Crystal, Symmetry, Method, Result
Cd2HgS3 (cadmium mercury sulfide), Imm2, PET-OMAD-S (machine-learned potential), cell volume per atom 24.9 Å3/atom
CsMgZn3As3 (cesium magnesium zinc arsenide), Pmm2, hybrid DFT (HSE06), heat of formation -0.50 eV/atom